Crystal	Space group	System	Method	Result
Ga$_7$Te$_{10}$	R32	-1.2% uniaxial strain along [1-100]	HSE06@PBE	calculated minimum direct energy gap 1.609 eV
ReWO$_6$	-	two-dimensional crystal, +2.4% biaxial strain in its plane	r2SCAN	energy relative to the unstrained structure 21.01 meV atom⁻¹; mean in-plane 2D stress (positive = tensile) 7.707 N/m